* ordered Hg0.5Zn0.5O (P3m1), (11-20) surface plane, 6.7 Å thick: DFT-PBEsol ⟨dNN⟩ 1.930 Å, slab thickness between the outermost nuclei 5.331 Å, shortest interatomic contact 1.832 Å
* Bi4SSe5 (Pm), sheet, 1 layer: PBE+D3(BJ) ⟨dNN⟩ 2.860 Å, z_max − z_min of the atomic positions 7.083 Å, length of lattice vector a 4.103 Å, unit-cell parameter b 7.107 Å
* CuPt-ordered In0.5Al0.5P, (11-20) surface plane, 8.1 Å thick: DFT-PBE ⟨dNN⟩ 2.405 Å, slab thickness between the outermost nuclei 6.827 Å, shortest interatomic contact 2.346 Å
* lutetium chromite (Pnma), (100) surface plane, 5.5 Å thick: DFT-PBEsol (remark: not the ground state) ⟨dNN⟩ 1.936 Å, slab thickness between the outermost nuclei 4.584 Å, shortest interatomic contact 1.869 Å
* bismuth antimonide (R3m), (11-20) surface plane, 4.5 Å thick: DFT-PBE ⟨dNN⟩ 3.004 Å, slab thickness between the outermost nuclei 2.364 Å, shortest interatomic contact 3.004 Å
* CaBe2As2 (P-3m1), (11-20) surface plane, 11.4 Å thick: DFT (LDA) ⟨dNN⟩ 2.360 Å, slab thickness between the outermost nuclei 9.699 Å, shortest interatomic contact 2.162 Å
* MnP-type PdSi (Pnma), (100) surface, 5.5 Å film: DFT-PBEsol ⟨dNN⟩ 2.392 Å, slab thickness between the outermost nuclei 4.420 Å, shortest interatomic contact 2.389 Å
* CoCuSi4 (R-3m), (11-20) surface plane, 5.8 Å thick: DFT-PBEsol ⟨dNN⟩ 2.324 Å, slab thickness between the outermost nuclei 4.028 Å, shortest interatomic contact 2.261 Å